TaGaSrO5 in C2/c, -1.5% strain applied along the [010] axis by HSE -> longest Ga–X distance (X = first-shell neighbor) 1.840 Å, mean transverse strain ε_trans 0.469 %
InGaB2As4 in Cm, at 2.5 GPa by r²SCAN -> longest Ga–X distance (X = first-shell neighbor) 2.491 Å, (V − V0)/V0 -2.589 %
Ga5Ir2 in C2/c, -3% strain applied along the [010] axis by r²SCAN -> longest Ga–X distance (X = first-shell neighbor) 3.058 Å, mean transverse strain ε_trans 0.756 %
Ga4CaO7 in C2/c, +1.5% strain applied along the [010] axis by r²SCAN -> longest Ga–X distance (X = first-shell neighbor) 1.888 Å, mean transverse strain ε_trans -0.510 %
GaAl7P2As6 in Pm, +2% biaxial strain in the (100) plane by HSE -> longest Ga–X distance (X = first-shell neighbor) 2.501 Å, out-of-plane strain normal to (100) -1.500 %
ordered GaSb0.25As0.75 in Cm, -1.5% strain applied along the [001] axis by r²SCAN -> longest Ga–X distance (X = first-shell neighbor) 2.610 Å, mean transverse strain ε_trans 0.318 %
Ga3AlPAs3 in Pmm2 by HSE -> longest Ga–X distance (X = first-shell neighbor) 2.462 Å
Ca2Al3Ga5 in Amm2 by r²SCAN -> longest Ga–X distance (X = first-shell neighbor) 2.615 Å
Ga4AgCuAs2Te4 in C222, under an applied pressure of 2 GPa by HSE -> longest Ga–X distance (X = first-shell neighbor) 2.616 Å, (V − V0)/V0 -3.215 %
Ga2O3 in Pnma by r²SCAN+D3(BJ) -> longest Ga–X distance (X = first-shell neighbor) 1.974 Å
CH7Ga3O in P-1, -2.4% biaxial strain in the (010) plane by rVV10 -> longest Ga–X distance (X = first-shell neighbor) 1.767 Å, out-of-plane strain normal to (010) 4.143 %
wolframite-type TaGaO4 in P2/c, biaxially strained by +1% in the (001) plane by HSE -> longest Ga–X distance (X = first-shell neighbor) 2.074 Å, out-of-plane strain normal to (001) -0.796 %
Ga4SnS7 in Pc, biaxially strained by -2% in the (001) plane by r²SCAN -> longest Ga–X distance (X = first-shell neighbor) 2.336 Å, out-of-plane strain normal to (001) 0.827 %
GaIn5N5As in Cm, biaxially strained by -1% in the (001) plane by r²SCAN -> longest Ga–X distance (X = first-shell neighbor) 2.095 Å, out-of-plane strain normal to (001) 0.969 %
In5AlGa2PAs7 in Pm, -1.5% biaxial strain in the (100) plane by HSE -> longest Ga–X distance (X = first-shell neighbor) 2.487 Å, out-of-plane strain normal to (100) 0.987 %
Ga3Co6Fe in P2_1/m, -1.5% strain applied along the [100] axis by GGA-PBEsol -> longest Ga–X distance (X = first-shell neighbor) 2.862 Å, mean transverse strain ε_trans 0.516 %
GaMn5 in Cmmm, biaxially strained by +0.5% in the (001) plane by GGA-PBEsol -> longest Ga–X distance (X = first-shell neighbor) 2.964 Å, out-of-plane strain normal to (001) -0.418 %
Ga4In3SbAs6 in Cm, biaxially strained by +2% in the (001) plane by r²SCAN -> longest Ga–X distance (X = first-shell neighbor) 2.650 Å, out-of-plane strain normal to (001) -1.028 %
Al4Ga2LuP7 in Imm2, under an applied pressure of 2 GPa by r²SCAN -> longest Ga–X distance (X = first-shell neighbor) 2.362 Å, (V − V0)/V0 -2.225 %
Ga2Sr3As4 in C2/c, biaxially strained by -1.6% in the (100) plane by HSE -> longest Ga–X distance (X = first-shell neighbor) 2.533 Å, out-of-plane strain normal to (100) 1.004 %
β-Ga2Se3 in Cc, +0.5% strain applied along the [010] axis by HSE -> longest Ga–X distance (X = first-shell neighbor) 2.472 Å, mean transverse strain ε_trans -0.094 %
GaAlO3 in C2/c, biaxially strained by -1.6% in the (001) plane by r²SCAN -> longest Ga–X distance (X = first-shell neighbor) 1.869 Å, out-of-plane strain normal to (001) 1.250 %
AlGaInScAs4 in Pm, under an applied pressure of 1 GPa by r²SCAN -> longest Ga–X distance (X = first-shell neighbor) 2.477 Å, (V − V0)/V0 -1.468 %
ordered In0.25Ga0.75Te0.5Se0.5 in Cm, -3% strain applied along the [010] axis by HSE06+D3 -> longest Ga–X distance (X = first-shell neighbor) 2.619 Å, mean transverse strain ε_trans 0.434 %